Compound & Space group & Case & Theory & Remark & Result \\
\hline
monoclinic ZrO2 & P21/c & Y on Zr's site next to interstitial H, charge -1, spin 1/2, about C1 symmetry, nucleus: Zr with 7 O at 2.14 to 2.26 Å and 1 H at 2.35 Å, with the most spin & r²SCAN on HSE06 geometries & hardly checked against measurements for such a metal; this charge is never the stable one; much of the isotropic part may be the PAW potential's error; the isotropic part is numerically unsure by about 3 MHz; the orbital term is left out, and may be large; the isotropic part lacks core polarization; in a test radical the isotropic part was over 25% off the all-electron value & isotropic ⁹¹Zr hyperfine coupling a 47.9 MHz \\
gas-phase ligand-exchange reaction TiF4 + SnCl4 → TiClF3 + SnCl3F & - & - & PBE0-D3(BJ)//ωB97X-D3(BJ) & not checked against measurements & reaction enthalpy at 298 K 60.3 kJ/mol \\
the aqueous cleavage of the Si-O bond of Si(CH=CH2)(CH3)2-OSiH3 (a cluster model of a silylated oxide or low-k film) by HF & - & 3 further explicit waters, etchant at 1 mol/L, associative path & ωB97M-V/C-PCM//B3LYP-D4 & this method missed its lab check & Gibbs energy barrier at 25 °C (largest rise from the reactants or any minimum reached first) 113.5 kJ/mol; log10 of the Eyring rate per bond in s⁻¹ (25 °C, 1 mol/L of etchant) -7.1 \\
α-aluminum oxide & - & point defect Ni_{i}, charge +1, spin 1/2, about Ci symmetry, nucleus: Ni with 6 O at 2.01 to 2.13 Å and 2 Al at 2.18 Å, part of the defect and with the most spin & PBEsol on HSE06 geometries & transition-metal guests' couplings missed their lab check; much of the isotropic part may be the PAW potential's error; the orbital term is left out, and may be large & isotropic ⁶¹Ni hyperfine coupling a 66.2 MHz \\
wurtzite AlN & P63mc & Mg on Al's site next to Ti on Al's site, charge +1, spin 1/2, about Cs symmetry, nucleus: Al with 4 N at 1.87 to 1.91 Å, 1.91 Å from the atom with the most spin & PBEsol on HSE06 geometries & the isotropic part lacks core polarization & isotropic ²⁷Al hyperfine coupling a -15.6 MHz; axial ²⁷Al hyperfine coupling b (A∥ = a + 2b) 0.71 MHz \\
wurtzite gallium(III) nitride & - & Li_{Ga}-Sn_{Ga}, minimum-energy configuration at every charge state & DFT-HSE06 & the spin is unsure; not checked against measurements & transition level above valence band (+1/0) 0.30 eV; pressure coefficient of the transition level's height above the valence band (+1/0) -10 meV/GPa; pressure coefficient of the transition level's depth below the conduction band (+1/0) 48 meV/GPa \\
the reaction Si3H8* → SiH3SiH2SiH2* + H* on Si-terminated tetragonal WSi2(112) precovered with 9.6 Si per nm² & - & 1.24 nm² cell & RPBE//rev-vdW-DF2 & the surface itself rearranges & reverse activation barrier from the separately adsorbed products 1.37 eV \\
bond scission in Ti(C6H6)2* giving Ti(C6H6)* and C6H6* on C49-TiSi2(021) terminated by Si atoms (lattice constants a < c < b) & - & - & r²SCAN+rVV10//rev-vdW-DF2 & this method puts whole depositions too far uphill & reaction energy (each species adsorbed separately) -2.24 eV \\
aqueous cleavage of the Si-O bond of Si(OSiH3)2(CH3)-OSiH3 (a cluster model of a low-k organosilicate) by water (helped by F⁻) & - & 3 additional explicit H₂O, etchant at 1 mol L⁻¹, associative reaction path & PBE0-D3(BJ)/SMD//B3LYP-D4 & this method missed its lab check & Gibbs energy barrier at 25 °C (largest rise from the reactants or any minimum reached first) 90.3 kJ/mol; log10 of the Eyring rate per bond in s⁻¹ (25 °C, 1 mol/L of etchant) -3.0 \\
wurtzite AlN with Y on 8.33% of the cation sites & - & (0001) film at -2% biaxial strain, one quasi-random Al44Y4N48 cell, uniform polarization reversal through the layered hexagonal structure & DFT-PBEsol & not checked against measurements & switching barrier 524.8 meV per formula unit; energy of the reversed state relative to the start, with the dopants left in place 0.6 meV per formula unit \\
unfunctionalized TiN(100) & - & ordered monolayer of the thiol C7H8S (R-SH → RS* + ½ H2, R = benzyl), 3.74 molecules/nm², 1 per cell & rev-vdW-DF2 & this kind of calculation missed its lab check & monolayer thickness (from the uncoated surface's top atom to the molecules', not counting H) 6.2 Å \\
β-Ga2O3 & C2/m & Ca on Ga's site next to Ti on Ga's site, charge +1, spin 1/2, on the Ga site with 6 O at a mean 2.00 Å and the Ga site with 6 O at a mean 2.00 Å, about C1 symmetry & r²SCAN on HSE06 geometries & - & net spin on all the Ca atoms 0.00 electrons; net spin on all the Ga atoms -0.02 electrons; net spin on all the O atoms 1.02 electrons; net spin on all the Ti atoms 0.00 electrons \\